## BaSrBiZnO₆ (F4̄3m, cubic)
r2SCAN results
spin polarization of the current (negative for minority spin): -50 %
min. plasma freq. over all directions: 2.56 eV
maximum plasma frequency over all directions: 2.56 eV
resistivity–MFP product: 20.2 10⁻¹⁶ Ω m²
ρ × λ (best axis): 20.2 10⁻¹⁶ Ω m²
ρ × λ (worst-case axis): 20.2 10⁻¹⁶ Ω m²

## Sc₃Ni₂In₃ (P6̄2m, hexagonal)
r2SCAN results
spin polarization of the current (negative for minority spin): 0.00 %
min. plasma freq. over all directions: 2.89 eV
maximum plasma frequency over all directions: 5.52 eV
resistivity–MFP product: 15.4 10⁻¹⁶ Ω m²
ρ × λ (best axis): 8.0 10⁻¹⁶ Ω m²
ρ × λ (worst-case axis): 28.2 10⁻¹⁶ Ω m²

## InS (Fm3̄m, cubic)
r2SCAN results
spin polarization of the current (negative for minority spin): 0.00 %
min. plasma freq. over all directions: 6.36 eV
maximum plasma frequency over all directions: 6.36 eV
resistivity–MFP product: 10.8 10⁻¹⁶ Ω m²
ρ × λ (best axis): 10.8 10⁻¹⁶ Ω m²
ρ × λ (worst-case axis): 10.8 10⁻¹⁶ Ω m²

## InNb4O6 (P4/mmm)
r2SCAN results
spin polarization of the current (negative for minority spin): 0.00 %
min. plasma freq. over all directions: 3.35 eV
maximum plasma frequency over all directions: 3.37 eV
resistivity–MFP product: 20.6 10⁻¹⁶ Ω m²
ρ × λ (best axis): 20.0 10⁻¹⁶ Ω m²
ρ × λ (worst-case axis): 20.9 10⁻¹⁶ Ω m²

## YSbTe₄ (P4/nmm, tetragonal)
r2SCAN results
spin polarization of the current (negative for minority spin): 0.00 %
min. plasma freq. over all directions: 0.60 eV
maximum plasma frequency over all directions: 8.31 eV
resistivity–MFP product: 15.2 10⁻¹⁶ Ω m²
ρ × λ (best axis): 10.2 10⁻¹⁶ Ω m²
r.m.s. velocity on the Fermi surface: 13.99 10⁵ m/s

## TlGeO3 (Pm-3m)
r2SCAN+rVV10 results
spin polarization of the current (negative for minority spin): 0.00 %
r.m.s. velocity on the Fermi surface: 5.52 10⁵ m/s
min. plasma freq. over all directions: 4.45 eV
resistivity–MFP product: 14.6 10⁻¹⁶ Ω m²
ρ × λ (best axis): 14.6 10⁻¹⁶ Ω m²
ρ × λ (worst-case axis): 14.6 10⁻¹⁶ Ω m²

## ZrAg2 (I4/mmm)
r2SCAN results
spin polarization of the current (negative for minority spin): 0.00 %
min. plasma freq. over all directions: 2.36 eV
maximum plasma frequency over all directions: 3.24 eV
resistivity–MFP product: 27.0 10⁻¹⁶ Ω m²
ρ × λ (best axis): 22.4 10⁻¹⁶ Ω m²
ρ × λ (worst-case axis): 46.4 10⁻¹⁶ Ω m²

## Zn₂AsSe (P4̄m2, tetragonal)
r2SCAN results
spin polarization of the current (negative for minority spin): 0.00 %
min. plasma freq. over all directions: 1.60 eV
maximum plasma frequency over all directions: 4.74 eV
resistivity–MFP product: 23.6 10⁻¹⁶ Ω m²
ρ × λ (best axis): 16.9 10⁻¹⁶ Ω m²
ρ × λ (worst-case axis): 116.6 10⁻¹⁶ Ω m²

## Tb₃HfS₆ (P2₁/m, monoclinic)
r2SCAN+rVV10 results
spin polarization of the current (negative for minority spin): 0.00 %
r.m.s. velocity on the Fermi surface: 2.34 10⁵ m/s
min. plasma freq. over all directions: 0.69 eV
resistivity–MFP product: 68.6 10⁻¹⁶ Ω m²
ρ × λ (best axis): 36.0 10⁻¹⁶ Ω m²
ρ × λ (worst-case axis): 264.8 10⁻¹⁶ Ω m²

## Mo2F (P-3m1)
r2SCAN results
spin polarization of the current (negative for minority spin): 0.00 %
min. plasma freq. over all directions: 2.81 eV
maximum plasma frequency over all directions: 8.89 eV
resistivity–MFP product: 5.4 10⁻¹⁶ Ω m²
ρ × λ (best axis): 3.9 10⁻¹⁶ Ω m²
ρ × λ (worst-case axis): 27.1 10⁻¹⁶ Ω m²

## Au₄Sn (R3̄m, rhombohedral)
r2SCAN+rVV10 results
spin polarization of the current (negative for minority spin): 0.00 %
r.m.s. velocity on the Fermi surface: 10.55 10⁵ m/s
min. plasma freq. over all directions: 6.53 eV
resistivity–MFP product: 11.1 10⁻¹⁶ Ω m²
ρ × λ (best axis): 10.5 10⁻¹⁶ Ω m²
ρ × λ (worst-case axis): 12.6 10⁻¹⁶ Ω m²

## Nb₇O₁₂F₉ (R3̄, rhombohedral)
r2SCAN results
spin polarization of the current (negative for minority spin): 99 %
min. plasma freq. over all directions: 0.90 eV
maximum plasma frequency over all directions: 1.09 eV
resistivity–MFP product: 91.8 10⁻¹⁶ Ω m²
ρ × λ (best axis): 81.6 10⁻¹⁶ Ω m²
ρ × λ (worst-case axis): 122.3 10⁻¹⁶ Ω m²